Computed values

Within r2SCAN+rVV10, C₃₂H₃₀Si₂ in P-1 is found to have an average Bader volume per Si atom of 4.4 Å³, an average Bader volume per C atom of 12.1 Å³ and an average Bader volume per H atom of 7.1 Å³.

MgCuGe in I4/mmm was studied in DFT-r2SCAN, where its average Bader volume per Mg atom equals 6.4 Å³, its average Bader volume per Cu atom equals 15.3 Å³ and its average Bader volume per Ge atom equals 27.6 Å³.

Ba7PdAg4 in Cm was studied in DFT-r2SCAN, where its average Bader volume per Ba atom equals 37.1 Å³, its average Bader volume per Pd atom equals 44.0 Å³ and its average Bader volume per Ag atom equals 50.8 Å³.

Within DFT-r2SCAN, GaZn₂Ca₄ in R-3m is found to have an average Bader volume per Ca atom of 17.6 Å³, an average Bader volume per Zn atom of 43.9 Å³ and an average Bader volume per Ga atom of 35.9 Å³.

Within DFT-r2SCAN, CuHf₃ in Pm-3n is found to have an average Bader volume per Hf atom of 18.7 Å³ and an average Bader volume per Cu atom of 21.1 Å³.

Within r2SCAN+rVV10, CeCsS₂Cl in P2₁/m is found to have an average Bader volume per Cs atom of 37.0 Å³, an average Bader volume per Ce atom of 18.6 Å³, an average Bader volume per S atom of 32.9 Å³ and an average Bader volume per Cl atom of 36.3 Å³.

Within r2SCAN+rVV10, C₆H₄Ag₂N₂O₅ in P2₁/c is found to have an average Bader volume per Ag atom of 19.4 Å³, an average Bader volume per C atom of 6.8 Å³, an average Bader volume per O atom of 14.9 Å³, an average Bader volume per N atom of 12.2 Å³ and an average Bader volume per H atom of 3.5 Å³.

Within DFT-r2SCAN, AgSe in C2/c is found to have an average Bader volume per Ag atom of 19.8 Å³ and an average Bader volume per Se atom of 25.3 Å³.

Within DFT-r2SCAN, CoMoTa₂ in P4/mmm is found to have an average Bader volume per Ta atom of 15.2 Å³, an average Bader volume per Mo atom of 17.2 Å³ and an average Bader volume per Co atom of 15.0 Å³.

InPt₄Tb in F-43m was studied in DFT-r2SCAN, where its average Bader volume per Tb atom equals 15.5 Å³, its average Bader volume per Pt atom equals 19.0 Å³ and its average Bader volume per In atom equals 17.8 Å³.

Au₄Sr₃P₂ in C2/m was studied in DFT-r2SCAN, where its average Bader volume per Sr atom equals 18.4 Å³, its average Bader volume per Au atom equals 27.7 Å³ and its average Bader volume per P atom equals 24.7 Å³.

Within r2SCAN+rVV10, Au₂Fr₂S₃ in C2/c is found to have an average Bader volume per Fr atom of 40.7 Å³, an average Bader volume per Au atom of 28.2 Å³ and an average Bader volume per S atom of 27.6 Å³.

ordered Sr₁.₅Ca₀.₅Zn in P4mm was studied in DFT-r2SCAN, where its average Bader volume per Sr atom equals 29.1 Å³, its average Bader volume per Ca atom equals 25.1 Å³ and its average Bader volume per Zn atom equals 50.0 Å³.

Within DFT-r2SCAN, WLa₂O₆ in C2/c is found to have an average Bader volume per La atom of 18.2 Å³, an average Bader volume per W atom of 9.8 Å³ and an average Bader volume per O atom of 14.3 Å³.

PtPd₃Fe₂ in Cmcm was studied in DFT-r2SCAN, where its average Bader volume per Fe atom equals 10.4 Å³, its average Bader volume per Pd atom equals 15.6 Å³ and its average Bader volume per Pt atom equals 18.1 Å³.

Na7Al3O8 in P-1 was studied in DFT-r2SCAN, where its average Bader volume per Na atom equals 8.9 Å³, its average Bader volume per Al atom equals 3.6 Å³ and its average Bader volume per O atom equals 19.5 Å³.

Within DFT-r2SCAN, GaCo₂MnC in P4/mmm is found to have an average Bader volume per Mn atom of 10.3 Å³, an average Bader volume per Co atom of 11.0 Å³, an average Bader volume per Ga atom of 14.4 Å³ and an average Bader volume per C atom of 8.7 Å³.

RuLa₂Ba₄SbO₁₂ in C2/m was studied in DFT-r2SCAN, where its average Bader volume per Ba atom equals 23.7 Å³, its average Bader volume per La atom equals 17.4 Å³, its average Bader volume per Ru atom equals 9.8 Å³, its average Bader volume per Sb atom equals 8.9 Å³ and its average Bader volume per O atom equals 14.2 Å³.

Within r2SCAN+rVV10, InMg₂Sb₂ in P-3m1 is found to have an average Bader volume per Mg atom of 8.0 Å³, an average Bader volume per In atom of 25.1 Å³ and an average Bader volume per Sb atom of 48.5 Å³.

Within r2SCAN+rVV10, C₂₄H₁₆N₈O₁₂ in P-1 is found to have an average Bader volume per C atom of 9.4 Å³, an average Bader volume per H atom of 5.2 Å³, an average Bader volume per O atom of 16.8 Å³ and an average Bader volume per N atom of 10.1 Å³.

Within DFT-r2SCAN, Y2Rh5ZnGa2 in P4/mbm is found to have an average Bader volume per Y atom of 14.1 Å³, an average Bader volume per Rh atom of 19.7 Å³, an average Bader volume per Zn atom of 13.2 Å³ and an average Bader volume per Ga atom of 12.1 Å³.

Within DFT-r2SCAN, ErCoSi in Pnma is found to have an average Bader volume per Er atom of 14.9 Å³, an average Bader volume per Co atom of 15.2 Å³ and an average Bader volume per Si atom of 18.5 Å³.

Within r2SCAN+U, Fe₂ZnBa₃O₉ in P-3m1 is found to have an average Bader volume per Ba atom of 20.1 Å³, an average Bader volume per Zn atom of 8.4 Å³, an average Bader volume per Fe atom of 6.8 Å³ and an average Bader volume per O atom of 11.8 Å³.

Within r2SCAN+rVV10, Cd₅MgCl₁₂ in C2/m is found to have an average Bader volume per Mg atom of 5.6 Å³, an average Bader volume per Cd atom of 15.7 Å³ and an average Bader volume per Cl atom of 29.2 Å³.